Calculated properties

We ran DFT (r2SCAN) on Nb$_{2}$Sc$_{4}$N$_{3}$S$_{3}$ [No. 15] and found that its theoretical VBM–CBM gap is 0.00 eV. When C5H5ClN2 [P21/c] is calculated with hybrid DFT (HSE06), the theoretical VBM–CBM gap is 3.88 eV. When Au$_{6}$PtPdBa$_{2}$ [No. 12] is calculated with hybrid DFT (HSE06), the theoretical VBM–CBM gap is 0.00 eV. When lanthanum borate [No. 63] is calculated with hybrid DFT (HSE06), the theoretical VBM–CBM gap is 6.45 eV. When phosphorus [No. 6] is calculated with hybrid DFT (HSE06), the theoretical VBM–CBM gap is 1.69 eV. In the lab, P (black phosphorus, orthorhombic, Cmce) shows a band gap of 0.34 eV (direct, bulk, approximate). We ran hybrid DFT (HSE06) on ErBaCsO$_{3}$ [No. 63] (remark: 4f levels left out) and found that its theoretical VBM–CBM gap is 4.39 eV. When AcH₆NaRu [P3m1] is calculated with hybrid DFT (HSE06), the theoretical VBM–CBM gap is 2.56 eV. When Ta3VMo2 [P4/mmm] is calculated with DFT (r2SCAN), the theoretical VBM–CBM gap is 0.00 eV. When CaMnMo2O8 [I-4m2] is calculated with hybrid DFT (HSE06), the theoretical VBM–CBM gap is 4.58 eV. When Pd$_{4}$Ba$_{2}$Sb$_{3}$P [No. 115] is calculated with hybrid DFT (HSE06), the theoretical VBM–CBM gap is 0.00 eV. When CsLiAlSb2 [C2/m] is calculated with hybrid DFT (HSE06), the theoretical VBM–CBM gap is 0.00 eV. We ran hybrid DFT (HSE06) on SnZn$_{2}$Ba$_{2}$As$_{4}$ [No. 12] and found that its theoretical VBM–CBM gap is 0.00 eV. We ran GW (G0W0 from HSE06) on Pd$_{2}$TlSe$_{3}$ [No. 164] and found that its theoretical VBM–CBM gap is 0.79 eV. We ran hybrid DFT (HSE06) on RuScBiO$_{6}$ [No. 163] and found that its theoretical VBM–CBM gap is 0.00 eV. When copper(I) telluride [No. 12] is calculated with hybrid DFT (HSE06), the theoretical VBM–CBM gap is 0.00 eV. Experiment gives Cu2Te (hexagonal) a band gap of 1.1 eV (300 K, direct, uncertain). When Pu$_{3}$CoRb$_{2}$O$_{12}$ [No. 166] is calculated with hybrid DFT (HSE06), the theoretical VBM–CBM gap is 2.31 eV.